Calculations on the Mo(110) slab with a single Br-for-Mo substitution at 4.4 Å depth with rev-vdW-DF2 yield a height of Br above the clean surface's top atoms of -4.54 Å, a displacement of Br from the lattice site of 0.17 Å, a distance from Br to the nearest Mo of 2.61 Å, a Bader charge of Br of -0.62 e and a largest displacement of a host atom of 0.08 Å.
Calculations on interstitial Co in α-Al2O3 (R-3c) (net spin 2 μB at charge +3 and 3 μB at charge +2, in a metastable form at charge +3) with HISS (remark: a lower electronic state was found; such values missed their lab check) yield an emission width at 0 K (electron capture at charge +3) of 0.89 eV.
With r2SCAN meta-GGA, we obtain for an O atom (bonded to 2 In, 1 Ga and 1 Zn; 3.84 Å from the defect) at interstitial H (charge -1; as H on metal; nearest metals Zn at 1.6 Å, Zn at 1.8 Å, Ga at 2.8 Å, Ga at 3.0 Å and In at 3.1 Å) in InGaZnO$_{4}$ quenched into the amorphous state at 3 K ps⁻¹ (remark: such values missed their lab check; a learned potential made the glass; usually not the lowest form at this charge) a quadrupole coupling C_Q of ¹⁷O of -2.98 MHz and a field-gradient asymmetry η of 0.79.
With ωB97M-V//ωB97X-D3(BJ), we obtain for an intermediate of the gas-phase ligand exchange IrCp(CO)2 + AlCl3 → IrCl(CO)2 + AlCpCl2 (S = 0, new bonds formed and old bonds not yet broken) (remark: not checked against measurements) an enthalpy at 298 K relative to the separated reactants of -16.8 kJ/mol.